compound & system & functional & remark & result \\
\hline
β-gallium oxide & Ga vacancy neighboring Be on the Ga site, charge -1, spin 1/2, on the Ga site with 4 O at a mean 1.84 Å and the Ga site with 6 O at a mean 2.00 Å, about C1 symmetry, nucleus: Ga with 4 O at 1.81 to 1.85 Å, 4.07 Å from the atom with the most spin & HSE06 hybrid DFT & this charge is never the stable one; the ground state is unsure & ⁶⁹Ga quadrupole coupling constant -20.4 MHz; electric field gradient asymmetry parameter 0.36; net unpaired spin inside the atomic Voronoi polyhedron 0.001 electrons; PAW-sphere p spin population of the atom 0.001 electrons \\
wurtzite gallium nitride & S on the N site neighboring Mn on the Ga site, charge +1, spin 2, about Cs symmetry, nucleus: Ga with 4 N at 1.92 to 1.97 Å, 2.87 Å from the atom with the most spin, mean of 2 alike & HSE06 hybrid DFT & - & ⁶⁹Ga quadrupole coupling constant -11.9 MHz; electric field gradient asymmetry parameter 0.82; net unpaired spin inside the atomic Voronoi polyhedron 0.007 electrons; atomic s spin population ρs (PAW sphere) 0.002 electrons; PAW-sphere p spin population of the atom 0.002 electrons; d-orbital spin population in the atom's PAW sphere 0.002 electrons \\